DFT results

## wurtzite-type Al$_{0.75}$Sc$_{0.25}$N substituted with beryllium on 18.8% of the cation sites and compensating nitrogen vacancies on 6.25% of the nitrogen sites, σ = 0, monodomain, single SQS configuration, Al$_{27}$Sc$_{12}$Be$_9$N$_{45}$
LDA results
remark: not checked against measurements
elastic constant C$_{11}$: 260 GPa
elastic constant C$_{12}$: 137 GPa
elastic constant C$_{13}$: 124 GPa
elastic constant C$_{33}$: 161 GPa
elastic constant C$_{44}$: 99 GPa

## the gas-phase dissociative ionization e⁻ + SiF3(NEt2) → SiF2(NEt2)⁺ + F + 2 e⁻
PBE0-D3(BJ)//ωB97X-D3(BJ) results
remark: not checked against measurements
E$_{th}$ (thermochemical, 0 K): 13.73 eV

## Pca21-phase ZrO$_2$ in which Ge fills adjacent cation planes normal to a in turn, on 12.5% of the cation sites, polarization flipped uniformly in a stress-free Zr$_{28}$Ge$_4$O$_{64}$ cell, Pbcm route with oxygen moving to the other side of the cation planes
LDA results
remark: not checked against measurements
switching barrier E$_b$: 154.2 meV per formula unit
energy difference between the reversed and initial states at fixed dopant positions: 3.2 meV per formula unit
P$_s$ = ΔP/2 along the c axis: 83.4 μC/cm²

## Co1 Si2 [Fm$\bar{3}$m, #225], vacancies created by randomly removing Co atoms, concentration 36% on the cobalt sublattice, 12.1 per 100 sites overall
PBEsol results
d$_{min}$(Co–Co): 3.46 Å
minimum Co–Si nearest-neighbor distance: 2.23 Å
d$_{min}$(Si–Si): 2.33 Å

## gaseous NH2F, name: fluoroamine
ωB97X-D3(BJ) results
harmonic frequency 1 of 6 (lowest to highest): 998 cm^-1
harmonic frequency 2 of 6 (lowest to highest): 1256 cm^-1
harmonic frequency 3 of 6 (lowest to highest): 1359 cm^-1
harmonic frequency 4 of 6 (lowest to highest): 1640 cm^-1
harmonic frequency 5 of 6 (lowest to highest): 3450 cm^-1
harmonic frequency 6 of 6 (lowest to highest): 3544 cm^-1

## Ga1 In1 O4 Zn1 [P2/m, #10], Si substituting for Ga adjacent to Li substituting for Zn, Ga and Zn ordered in rows, charge 0, C1 symmetry, local vibrational mode: the highest of 4
r²SCAN results
fraction of the mode's kinetic energy localized on the defect's Si atom: 0.43
fraction of the mode's kinetic energy on an O atom 1.64 Å from the defect's Si (larger fraction of 2 such atoms): 0.33
mode kinetic energy fraction on O at 1.64 Å from the defect Si atom (lower value of 2 such neighbors): 0.19

## ionizing electron–B(CO) collision yielding CO⁺ + B + 2e in the gas phase
CCSD(T)//ωB97X-D3(BJ) results
remark: not checked against measurements
E$_{th}$ (thermochemical, 0 K): 14.74 eV

## a 6-atom Ti cluster on Ru(0001), unreacted with the surface
RPBE results
remark: the same calculation in r2SCAN+rVV10 missed its lab check; a larger cell may hold a lower, longer shape
energy of the heaped or upright form less the flat-lying form: 2.50 eV

## Co-substituted polar orthorhombic HfO$_2$ with Co on 3.12% of cation sites and 1.56% of the O sites vacant to compensate it, no applied stress, one quasirandom Hf$_{31}$CoO$_{63}$ supercell, single-domain homogeneous reversal, Pbcm-mediated, O crossing from one side of the cation planes to the other
HSE06 on r²SCAN+rVV10 geometries results
remark: not checked against measurements
switching barrier E$_b$: 187.9 meV per formula unit

## Y-substituted wurtzite GaN (33.3% cation-site substitution), (0001) film, 0% biaxial strain, one Ga$_{32}$Y$_{16}$N$_{48}$ SQS, lowest-barrier unconstrained switching path found, 48 f.u.
HSE06 on r²SCAN+rVV10 geometries results
remark: not checked against measurements
switching barrier E$_b$: 42.9 meV per formula unit

## wurtzite CdS [P63mc], Cu on Cd's site
HSE06 results
remark: a charge may not be stable; less sure for a partly filled d or f shell; a lower state may be missing; this method missed its lab check
(0/−1) defect level above the top of the valence band: 1.03 eV
(0/−1) defect level below the bottom of the conduction band: 1.20 eV
experiment: CdS (P63mc): defect level above the valence band 1100 meV (for Cu, acceptor), defect level above the valence band 1 eV (for Cu, acceptor, Cd site)

## reaction Al(hfac)* → Al* + hfac* on Rh(111), hfac: hexafluoroacetylacetonate
optB88-vdW//rev-vdW-DF2 results
remark: the same calculation in rev-vdW-DF2 missed its lab check
intrinsic activation energy of the surface step, from the adsorbed reactant: 1.51 eV

## B2 Ir1 V2 [Pnnm, #58], relaxed using the r2SCAN functional, c the shortest axis and b the longest
r²SCAN + Boltzmann transport with a constant mean free path results
remark: not checked against measurements
transverse ordinary magnetoresistance Δρ/ρ$_0$ (three-axis mean, B × mean free path = 100 T·nm): 1.9 %
transverse ordinary magnetoresistance Δρ/ρ$_0$ (three-axis mean, B × mean free path = 1000 T·nm): 41 %
ordinary (orbital) longitudinal magnetoresistance averaged over three axes at a field–mean-free-path product of 100 T nm: 0.92 %
ordinary (orbital) longitudinal magnetoresistance averaged over three axes at a field–mean-free-path product of 1000 T nm: 17 %

## gaseous PtOBr2⁻, doublet, anion of: dibromooxoplatinum
ωB97X-D3(BJ) results
zero-point vibrational energy: 0.094 eV

## NiAl [Pm-3m], O migration by the interstitial mechanism
r²SCAN+rVV10 on rescaled r²SCAN geometries results
remark: not checked against measurements
migration energy for three-dimensional diffusion excluding zero-point energy: 0.05 eV
ZPE-corrected 3D migration barrier (ZPE from r2SCAN): 0.03 eV

## gaseous RuFCl2, name: dichlorofluororuthenium
ωB97M-V//ωB97X-D3(BJ) results
electronic energy of the S = 1/2 state relative to the S = 3/2 state: 0.42 eV

## Ruddlesden-Popper Sr3Ti2O7, (001) film clamped to the lattice of LaNiO3, space group Ccce, the ideal Ruddlesden-Popper cell's axes a ≤ b
LDA results
remark: not checked against measurements
lattice parameter a: 3.759 Å
b-axis lattice constant: 3.759 Å
cell parameter along the c axis: 20.480 Å
volume per f.u.: 144.67 Å^3
mean octahedron–anion–octahedron bond angle: 169.0 deg

## Ir on Pd's site in amorphous Pd78Cu6Si16, mean over sites
PBEsol on r²SCAN geometries results
remark: not checked against measurements; a learned potential made the glass; sites were chosen for an easy hop of the host's atom
E$_{bind}$ to an adjacent Pd vacancy (> 0 for attraction): -0.05 eV
jump barrier into an adjacent palladium vacancy: 0.52 eV

## Al(CH$_3$)$_2$Cl* → Al(CH$_3$)$_2$* + Cl* on Al/Ir-terminated IrAl(110)
RPBE//rev-vdW-DF2 results
remark: this method puts whole depositions too far uphill
reaction energy with each species adsorbed separately: 0.30 eV

## β-Si$_3$N$_4$(0001) surface terminated with 6.0 NH$_2$ and 6.0 NH per nm², loss peak (mostly the scissor of NH2 bonded to Si) in the infrared difference spectrum (after less before, reacting groups only, field normal to the surface, 20 cm-1 line width) of the step N-H* + SiMe3Cl → N-SiMe3* + HCl, supercell cross-section 1.5 nm²
r²SCAN+rVV10 results
remark: not checked against measurements; the product may have lower forms
per-cell reduction in infrared intensity I$_{IR}$, from peak height as a single-line equivalent: 43 km/mol

## reaction of [Mn(H$_2$O)$_6$]²⁺ with C$_6$H$_4$N$_3$⁻ in water to give [Mn(C$_6$H$_4$N$_3$)(H$_2$O)$_5$]⁺ and H$_2$O, ligand, in any protonation state: benzotriazole
ωB97M-V/SMD//B3LYP-D4 with no outer waters results
remark: this method missed its lab check; the method's mean absolute error on like measurements is 8.1 log units; a structure keeps a stray imaginary mode
log₁₀ K$_{bind}$ (25 °C): 5.6
standard reaction free energy ΔG° at 25 °C: -31.7 kJ mol⁻¹

## the aqueous equilibrium [In(CH3N5)(OH)(H2O)4]²⁺ ⇌ [In(CH3N5)(OH)2(H2O)3]⁺ + H⁺, ligand, in any protonation state: 5-aminotetrazolate
r²SCAN-D4/SMD//B3LYP-D4 with no outer waters and a literature proton hydration energy results
remark: the same calculation in ωB97M-V/SMD missed its lab check; the method's mean absolute error on like measurements is 4.0 log units
pKa (25 °C): 3.8

## an isolated pair of neutral Kr and Ag atoms, lowest electronic state found, spin-unrestricted
scalar-relativistic r²SCAN results
expectation value of the S² operator with the atoms 1.3 Å apart: 0.75
expectation value of the S² operator with the atoms 1.4 Å apart: 0.75
expectation value of the S² operator with the atoms 1.5 Å apart: 0.75
expectation value of the S² operator with the atoms 1.6 Å apart: 0.75
expectation value of the S² operator with the atoms 1.8 Å apart: 0.75
expectation value of the S² operator with the atoms 2 Å apart: 0.75

## one Sr atom on free-standing monolayer 1T-SnS2 with two S vacancies, one in each face and as close as they can be
HSE06+rVV10 on r²SCAN+rVV10 geometries results
remark: not checked against measurements; may not be converged; a trap on the path costs more to leave
activation energy for penetration of the sheet from the site where it lands: 2.26 eV

## the gas-phase reaction Ge2H6 + NH3 → GeH2(GeH3)(NH2) + H2
CCSD(T)//PBE0-D3(BJ) results
remark: not checked against measurements
molar enthalpy of reaction, Δ_rH_m, at 298 K: 18.8 kJ mol⁻¹

## Ce-doped polar orthorhombic ZrO$_2$ (Pca2₁) with Ce on 6.25% of cation sites, mechanically free, single Zr$_{30}$Ce$_2$O$_{64}$ SQS, monodomain, long axis as 1, polarization as 3, sign of P taken from the fluorite reference
HSE06 results
remark: not checked against measurements
elastic constant C$_{11}$: 338 GPa
elastic constant C$_{22}$: 398 GPa
elastic constant C$_{33}$: 392 GPa
elastic constant C$_{23}$: 133 GPa
elastic constant C$_{13}$: 101 GPa
elastic constant C$_{12}$: 133 GPa

## amorphous HfO$_2$ with 6.7 OH/nm², trimethoxy(propyl)silane adsorbed, 1.19 nm² surface unit cell, gas-phase pressure of 10 Pa
transition-state theory on r²SCAN+rVV10 results
remark: not checked against measurements; one patch of a glass that a learned potential made
log10 θ$_{mol}$,eq (fractional, non-reactive) at 250 °C: -2.7

## the aqueous equilibrium [Zr(OH)4(H2O)2] + NO3⁻ + H⁺ ⇌ [Zr(NO3)(OH)3(H2O)2] + H2O, ligand, in any protonation state: nitrate
LC-ωPBE-D3(BJ)/SMD//B3LYP-D4 with no outer waters and a literature proton hydration energy results
remark: not checked against measurements, and ωB97M-V/SMD's mean absolute error on binding constants is 8.1 log units
log K at 25 °C: 6.0

## amorphous indium gallium oxide with an atomic In:Ga ratio of 1:2, O atom (bonded to 3 Ga; to 1 In and 2 Ga without the defect; 2.08 Å from the defect) at an O vacancy (charge +2; the missing O was bonded to 4 Ga; nearest metals Ga at 2.1 Å, Ga at 2.1 Å, Ga at 2.1 Å, Ga at 2.2 Å and Ga at 3.3 Å)
HSE06 on r²SCAN geometries results
remark: such values missed their lab check; a learned potential made the glass
¹⁷O quadrupole coupling C_Q (eQV_zz/h): 4.50 MHz

## HF-exposed fluorinated α-Al$_2$O$_3$(0001) (starting surface 15.3 bridging F/nm², HF uptake 5.8 per nm²), 1.37 nm^2 surface supercell
r²SCAN+rVV10 results
remark: a rebuilt layer, which a real surface needn't reach
mean q$_{Bader}$(Al) before modification, lifted surface Al bonded to 2 added F atoms: 2.62 e
mean Bader charge after the modification, lifted surface Al bonded to 2 F of the added atoms: 2.64 e
mean length of the intact back bonds to F, O before the modification (lifted surface Al bonded to 2 F of the added atoms): 1.798 Å
mean length of the intact back bonds to F, O after the modification (lifted surface Al bonded to 2 F of the added atoms): 1.830 Å

## Mg(0001) substrate with a pseudomorphic Ir coating
PBEsol results
remark: the same calculation in r2SCAN+rVV10 missed its lab check on wetting
incremental formation energy per atom of layer 1 vs. unstrained bulk metal (negative values indicate wetting): 1.62 eV
layer 2 addition energy per atom, relative to the equilibrium bulk metal: 1.17 eV
layer 3 addition energy per atom, relative to the equilibrium bulk metal: 0.67 eV
Δγ for the first monolayer, bulk-metal reference: 2.97 J/m2
E$_b$ per atom at 1 ML vs. free atoms (positive = bound): 6.76 eV
burial energy per atom of the first monolayer, below the substrate's top layer: -1.48 eV

## cubic Dy$_2$O$_3$, Ca substituting for Dy, substitutional site 8a, coordination number 6 with O ligands, mean bond length at the site 2.28 Å
HSE06 results
remark: a lower state may be missing; a charge may not be stable; not checked against measurements
PL FWHM (300 K, electron capture, initial charge 0): 0.63 eV